Computed values

Q: What does LAK on r2SCAN geometries give for an O atom (bonded to 2 In and 2 Zn at 2.02 to 2.10 Å) in amorphous multicomponent oxide with In, Ga and Zn cations in a mole ratio of 3:1:1 (melt-quench model no. 5, without defects) (remark: such values missed their lab check; a learned potential made the glass)?
A: The ¹⁷O quadrupolar coupling constant C_Q is 2.07 MHz.

Q: What does HSE06 on r2SCAN geometries give for an O atom (bonded to 2 In and 1 Ga; 2.74 Å from the defect) at an O vacancy (charge +2; the missing O was bonded to 3 In and 1 Ga; nearest metals In at 2.3 Å, In at 2.3 Å, Ga at 2.5 Å, In at 2.9 Å and Ga at 3.6 Å) in amorphous In-Ga oxide (In:Ga = 1:2) (remark: such values missed their lab check; a learned potential made the glass; includes a lasting rearrangement of the glass)?
A: The ¹⁷O quadrupolar coupling constant C_Q is 6.10 MHz.

Task: estimate the HSE06 on r2SCAN geometries result for an O atom (bonded to 2 Ga and 1 Zn; 3.94 Å from the defect) at an O vacancy (charge 0; the missing O was bonded to 1 In, 1 Ga and 2 Zn; nearest metals Zn at 1.6 Å, Zn at 1.7 Å, In at 2.2 Å, Ga at 2.4 Å and Zn at 2.8 Å) in amorphous multicomponent oxide with In, Ga and Zn cations in a mole ratio of 1:3:6 (remark: such values missed their lab check; a learned potential made the glass).
Answer: ¹⁷O quadrupolar coupling constant C_Q 4.65 MHz

Task: estimate the r2SCAN result for an O atom (bonded to 3 Ga; 3.92 Å from the defect) at an O vacancy (charge +2; the missing O was bonded to 3 Ga; nearest metals Ga at 1.6 Å, Ga at 2.0 Å, Ga at 2.1 Å, In at 2.9 Å and Ga at 3.6 Å) in amorphous indium-gallium oxide (1:5 In:Ga) (remark: such values missed their lab check; a learned potential made the glass).
Answer: ¹⁷O quadrupolar coupling constant C_Q 6.27 MHz and electric field gradient asymmetry parameter 0.17